DFT results

1. post-reaction complex of the abstraction CrO₂Cl₂ + SiH₃ → CrO₂Cl + SiH₃Cl in the gas phase, doublet: PW6B95-D3(BJ)//ωB97X-D3(BJ) (remark: not checked against measurements) relative enthalpy at 298 K (vs. separated reactants) -254.0 kJ/mol
2. rutile (TiO₂), Ta substitutional on Ti (TaTi), net spin 0 μB at charge +1 and 1 μB at charge 0: HISS (remark: depends on the cell's size; such values missed their lab check) vertical optical transition energy for electron ionization at q = 0 1.84 eV
3. Pca21 ZrO₂ with N replacing 3.12% of the anions and Cl replacing 3.12% of the anions, stress-free, Zr32O60N2Cl2 cell: r2SCAN+rVV10 (remark: not checked against measurements) a-axis length 5.303 Å, cell parameter b 5.097 Å, c lattice parameter 5.113 Å
4. ALD surface step Co(CH₃CH(CH₂)NC(CH₃)NCH(CH₃)CH₃)* → Co* + CH₃CH(CH₂)NC(CH₃)NCH(CH₃)CH₃* on the Al/Co-terminated CoAl(110) slab: harmonic transition-state theory on RPBE//rev-vdW-DF2 (remark: may include the slab's own magnetism; the program warned about an electronic state; the barrier may be far too high, as the path may not begin at the reactant's lowest pose) log10(k_rev/s⁻¹) at 300 °C, per site at unit coverages 4.9
5. acetylacetonate dissociation into CH₃C(O)CC(CH₃)O and H on the Co/Si-terminated (110) surface of CoSi₂, acac: acetylacetonate: optB88-vdW//rev-vdW-DF2 (remark: the same calculation in rev-vdW-DF2 missed its lab check) activation energy from the adsorbed reactant 0.67 eV
6. clean NiSi(010) (Pnma setting, b the shortest axis), surface Si atom (bonded to 4 Ni and Si, and to N of the adsorbate; level with the adsorbate-free surface's top heavy atom) beside intact adsorbed MeNH2, coverage 0.89 per nm²: r2SCAN ΔSCF on r2SCAN+rVV10 geometries (remark: its lab check passed, but had no case like this; the thin slab distorts; the surface is metastable, as it has a lower form) Si 2p3/2 core-level binding energy relative to EF (calibrated against one experimental peak) 99.83 eV, binding energy offset of the silicon 2p3/2 photoemission peak from the substrate's own peak 0.27 eV, initial-state part of BE(Si 2p3/2) − BE(substrate Si 2p3/2) 0.16 eV, final-state (screening) contribution to the Si 2p3/2 binding energy shift from the substrate line 0.11 eV
7. Ti (#194), free-standing (101̄1) nanofilm (thickness 0.45 nm), 4 atomic layers, both faces Ti-terminated and cut 0.37 Å above the next layer, 300 K, current along [1-210]: RPBE on rescaled r2SCAN geometries (remark: not checked against measurements; very sensitive to the Fermi level) ballistic Landauer conductance per width 0.510 G₀/nm, ballistic conductance normalised to cross-sectional area 0.0877 ×10¹⁵ S/m², per-area ballistic conductance ratio (G/A)/(G/A)_bulk 0.141, σ/σ_bulk (same constant τ) 0.0911, proportion of the ballistic conductance G_bal in the spin channel with the higher transmission 50 %
8. bare (0001)-oriented cobalt surface, C atom (in CO; bonded to O, and to 3 Co of the surface) of reacted COS (split into CO (on Co) and S (on Co)), coverage 1.19 per nm²: PBEsol ΔSCF on r2SCAN+rVV10 geometries (remark: its lab check passed, but had no case like this; other products may be lower) C 1s core-level binding energy relative to EF (calibrated against one experimental peak) 285.32 eV
9. reaction TiCpCl3* → Ti(cyclo[CCHCHCHCH])Cl3* + H* on Si-terminated C49-TiSi2(021) (axes a < c < b): harmonic transition-state theory on rev-vdW-DF2 (remark: this method missed its lab check on barriers; an adsorbed state has a lower form, perhaps behind a barrier; further bonds break past the saddle) log10 of the forward rate constant in s⁻¹ at 200 °C 4.1, log10 of the forward rate constant in s⁻¹ at 300 °C 5.5, log10 of the forward rate constant in s⁻¹ at 400 °C 6.4
10. bixbyite In2O3 (Ia-3), Ga on In's site next to N on O's site, charge 0, spin 1/2, on the In site with 6 O at a mean 2.19 Å, about C1 symmetry: DD-PBE0 on HSE06 geometries total spin-up minus spin-down population of the Ga atoms -0.01 electrons, total spin-up minus spin-down population of the In atoms 0.00 electrons, total spin-up minus spin-down population of the N atoms 0.84 electrons, total spin-up minus spin-down population of the O atoms 0.17 electrons
11. amorphous In-Ga-Zn-O (In:Ga:Zn = 5:1:6), In atom (bonded to 6 O; 3.70 Å from the defect) at an O vacancy (charge 0; the missing O was bonded to 1 In, 1 Ga and 2 Zn; nearest metals Ga at 1.4 Å, Zn at 1.6 Å, Zn at 1.7 Å, In at 2.7 Å and Zn at 3.3 Å): LAK on r2SCAN geometries (remark: such values missed their lab check, which had only other elements; a learned potential made the glass) indium-115 quadrupolar coupling C_Q 247 MHz
12. N vacancy close to the GaN(0001)/HfO₂ interface, 1.5 Å into the GaN from interface 1, the Ga face, (0001), of GaN against HfO2, total charge +2, reaction: H in the N vacancy → the vacancy + H on a nearby anion: DFT-r2SCAN (remark: one path at one site in one model; an end point may not be fully relaxed; the reactants have a lower arrangement; not checked against measurements) activation energy of the forward reaction 1.91 eV
13. clean Y₂O₃(111), bixbyite (D5_3) structure, reaction Y(SCH3)* + CH3SH(g) → Y(SCH3)2* + H* (on O) at a top Y atom (originally bonded to 5 O), 1.94 nm² cell: ωB97M-V//r2SCAN+rVV10 (remark: not checked against measurements; a state may be metastable) reaction energy for uptake of the ligand -1.24 eV
14. clean (110)-oriented molybdenum surface, one impact of a neutral 50 eV Ar atom, incident along the normal, on a line that passes 0.87 Å from Mo at the top and 0.84 Å from Mo 2.1 Å below the top, slab at 0 K, depths below the host's highest atom, negative above it: r2SCAN molecular dynamics (remark: one trajectory, not a mean) potential energy change ΔV at 0.8 fs along the trajectory -0.03 eV, potential energy change ΔV at 5 fs along the trajectory -0.01 eV, potential energy change ΔV at 9.2 fs along the trajectory 0.18 eV, potential energy change ΔV at 13.4 fs along the trajectory 1.19 eV, potential energy change ΔV at 17.7 fs along the trajectory 8.19 eV, potential energy change ΔV at 23 fs along the trajectory 25.20 eV
15. Si₂N₂O, primary knock-on nitrogen atom, sinoite structure, axes c < b < a, bonded to 3 Si, 200-atom cell at 0 K, kicked about 3° off [001], 63° from pointing at a bonded neighbour, on a line that passes 0.2 Å from the N atom 4.8 Å ahead, one trajectory after a recoil of 61.6 eV: r2SCAN molecular dynamics final N_vac(N) 0.00, final N_vac(O) 1, final N_vac(Si) 0.00, residual misplaced atom count (interstitial, shifted or anti-site) 2, number of same-species replacements 2, final displacement of the primary knock-on atom 3.1 Å
16. diamond cubic Si (Fd-3m), Zn on Si's site next to interstitial Cu, net spin 1 μB at charge 0 and 0 μB at charge -1: DFT-r2SCAN mass-weighted displacement ΔQ between charge states 0 and -1 0.97 amu^½ Å, largest single-atom relaxation between charge states 0 and -1 0.06 Å
17. sapphire (Al₂O₃), Ca–C complex (CaAl–CAl), charge 0: DFT-r2SCAN O Bader charge (one atom, 0.9 Å from the defect center) -1.34 e, O Bader charge (one atom, 1.9 Å from the defect center) -1.37 e, O Bader charge (one atom, 2.2 Å from the defect center) -1.64 e, O Bader charge (one atom, 2.4 Å from the defect center) -1.62 e, Bader charge of one O atom 2.7 Å from the defect center (lower value of the 2 types at that distance) -1.65 e, Bader charge on a single O atom at 2.7 Å from the defect centre, the higher of 2 distinct values there -1.42 e
18. amorphous In-Ga-Zn oxide (In:Ga:Zn = 3:2:1), O atom (bonded to 3 In and 1 Ga; 2.60 Å from the defect) at an O vacancy holding one H (charge +1; as H on metal; the missing O was bonded to 1 In, 2 Ga and 1 Zn; nearest metals Ga at 1.8 Å, In at 2.0 Å, Ga at 2.6 Å, Zn at 3.1 Å and Ga at 3.2 Å): HSE06 on r2SCAN geometries (remark: such values missed their lab check; a learned potential made the glass) ¹⁷O QCC (C_Q) 1.63 MHz
19. the gas-phase dissociation VH(NHMe)3⁻ → V(NHMe)3 + H⁻: ωB97M-V//ωB97X-D3(BJ) (remark: not checked against measurements) ΔE_diss(0 K) 2.62 eV
20. bilayer of ZrSSe (Se-Zr-S from the bottom) on SnSe₂ in AbC BaC stacking, sites lettered from the bottom, anions in capitals, strained to a common lattice: r2SCAN+rVV10 (remark: not checked against measurements) total energy relative to the AbC AcB stacking -9.70 meV per unit cell, vertical distance between the nearest atomic planes of adjacent layers 3.126 Å, potential step (top vacuum minus bottom vacuum) 3.3 mV, rigid-layer shear mode frequency 15.8 cm^-1, rigid-layer breathing mode frequency 30.3 cm^-1, 2D electron density lost by the bottom layer to the top layer 1.57 ×10¹² cm⁻²
21. V_O near the a-La₂O₃/a-SiO₂ interface, 4.4 Å into the amorphous SiO2 from interface 1, at a site bonded to 2 Si: DFT-HSE06 (remark: one site in one model; includes a wider rearrangement of the stack; not converged with the cell's size; an unsure charge correction; this method missed its lab check; includes rebonding) mass-weighted displacement ΔQ between charge states +1 and 0 30.5 amu^½ Å
22. one Br atom on an unsupported monolayer of h-BN perforated by a six-atom, one-ring pore with 6 singly H-capped rim atoms, at the transition state for passing through: r2SCAN+rVV10 perpendicular distance to the sheet mid-plane 0.11 Å, net atomic charge of Br from Bader analysis -0.52 e, m_Br within the PAW augmentation sphere 0.11 Bohr magnetons, minimum Br(guest)–B(sheet) distance 2.07 Å, maximum displacement d_max of any atom in the sheet 1.98 Å, E_def(sheet) 2.61 eV
23. the reaction Al(C2H5)Cl2* → Al(C2H5)Cl* + Cl* on Al-terminated D023-ZrAl3(110): optB88-vdW//rev-vdW-DF2 (remark: this method puts whole depositions too far uphill) reaction energy at infinite separation of the adsorbed species 0.04 eV
24. amorphous Ga-Zn oxide (Ga:Zn = 2:1), O atom (bonded to 2 Ga and 1 Zn; 3.24 Å from the defect) at an O vacancy (charge +2; the missing O was bonded to 2 Ga and 1 Zn; nearest metals Ga at 1.9 Å, Ga at 2.2 Å, Zn at 2.5 Å, Ga at 3.4 Å and Ga at 3.5 Å): LAK on r2SCAN geometries (remark: such values missed their lab check; a learned potential made the glass) ¹⁷O QCC (C_Q) 4.76 MHz